{"compound": "tetragonal Ni2MnAl", "space_group": "I4/mmm, #139", "method": "r2SCAN meta-GGA", "volume-specific absorption cross-section σ_abs/V of a small sphere in H₂O (400–700 nm) [μm²/μm³]": 21, "volume-specific absorption cross-section σ_abs/V of a small sphere in H₂O (700–1350 nm) [μm²/μm³]": 8.2}
{"compound": "La2Ni4SbP3", "space_group": "P-4m2", "method": "r2SCAN meta-GGA", "density of states at the Fermi level [per eV per atom]": 0.43}
{"compound": "rhombohedral Pb2AcPaS6", "space_group": "R3, #146", "method": "r²SCAN+rVV10", "m*_DOS (electrons) [m0]": 28, "CB effective density of states at 300 K [cm^-3]": 3.7e+21, "energy of the next conduction band above the lowest one [eV]": 0.13, "effective hole mass [m0]": 1.6, "m_h* (DOS) [m0]": 1.5, "effective density of states in the valence band at 300 K [cm^-3]": 4.8e+19}
{"compound": "K3Zn2SnF9", "space_group": "P-3m1", "method": "r2SCAN meta-GGA", "hole effective mass in the ab plane [m0]": 1.7, "hole effective mass along c [m0]": 2.0}
{"compound": "tetragonal Ni2Pd2SnSi", "space_group": "P4mm, #99", "system": "119Sn Mössbauer effect", "method": "r2SCAN meta-GGA", "δ(Sn) relative to CaSnO3 or SnO2 [mm/s]": 1.60, "Sn quadrupole splitting [mm/s]": 0.64, "electric field gradient V_zz at Sn [×10²¹ V/m²]": -7.66, "quadrupole asymmetry parameter for tin": 0.00}
{"compound": "monoclinic AgTiWO6", "space_group": "C2/c, #15", "method": "HSE06 hybrid DFT", "calculated direct band gap [eV]": 1.81, "calculated band gap with SOC [eV]": 1.76}
{"compound": "rhombohedral Y8GeTe4S3", "space_group": "R-3m, #166", "method": "r²SCAN+rVV10", "ħω_p (intraband, unscreened) [eV]": 3.15, "unscreened plasma energy (minimum over polarisation directions) [eV]": 2.08, "first (lowest) plasmon energy [eV]": 16.51, "solar-weighted absorptance of an optically thick sample [%]": 55, "visible light transmission (VLT) through a 10 nm film [%]": 48, "spectral width of the hyperbolic regime [eV]": 0.62}
{"compound": "monoclinic Ac2GeF8", "space_group": "C2, #5", "method": "r²SCAN shifted to the HSE06 gap", "direct absorption edge (α = 1 μm⁻¹) [eV]": 6.23, "calculated optical absorption onset relative to E_g [eV]": 0.39, "direct absorption edge (α = 10 μm⁻¹) [eV]": 6.23, "coefficient of direct absorption for 589 nm light [per μm]": 0.00, "theoretical maximum power conversion efficiency of a 0.5 μm thick solar cell from direct absorption [%]": 0.0}
{"compound": "hexagonal Ca2AgAuP2", "space_group": "P-6m2, #187", "method": "r2SCAN meta-GGA", "bulk modulus B_0 [GPa]": 73}
{"compound": "orthorhombic HfRhGe2", "space_group": "Pbam, #55", "method": "r2SCAN meta-GGA", "mean Bader atomic volume of hafnium [Å³]": 14.1, "mean Bader atomic volume of rhodium [Å³]": 17.0, "mean Bader atomic volume of germanium [Å³]": 16.8}
{"compound": "monoclinic Ca3NiCu3", "space_group": "C2/m, #12", "method": "r2SCAN meta-GGA", "worst-axis resistivity scaling figure of merit ρ_0 × λ [×10⁻¹⁶ Ω m²]": 30.7}
{"compound": "tetragonal Cr2CoB2", "space_group": "P4/mbm, #127", "method": "r2SCAN meta-GGA", "real permittivity ε′ at 633 nm": 5.3, "imaginary permittivity ε″ at 633 nm": 24}
{"compound": "monoclinic Sr4Mn2O7", "space_group": "P21/c, #14", "method": "r²SCAN+U", "formation energy from the elements [eV atom⁻¹]": -2.77}
{"compound": "La3NiGa8Al2", "space_group": "Pmmm", "method": "r2SCAN meta-GGA", "real permittivity ε′ at 633 nm": 3.7, "imaginary permittivity ε″ at 633 nm": 23}
{"compound": "tetragonal Sr2Pd4AuGa3", "space_group": "P-4m2, #115", "method": "r2SCAN meta-GGA", "ħω_p (intraband, unscreened) [eV]": 4.68, "unscreened plasma energy (minimum over polarisation directions) [eV]": 3.37, "first (lowest) plasmon energy [eV]": 11.44, "localized surface plasmon resonance quality factor −ε_1/ε_2 at 633 nm": 0.90, "solar-weighted absorptance of an optically thick sample [%]": 32, "visible light transmission (VLT) through a 10 nm film [%]": 40}
{"compound": "monoclinic Ti4PtIn", "space_group": "C2/m, #12", "method": "r2SCAN meta-GGA", "Ti 3d contribution to N(E_F) in states per eV per Ti atom": 0.73, "Pt 5d contribution to N(E_F) in states per eV per Pt atom": 0.34, "In 5s contribution to N(E_F) in states per eV per In atom": 0.046, "In 5p contribution to N(E_F) in states per eV per In atom": 0.25}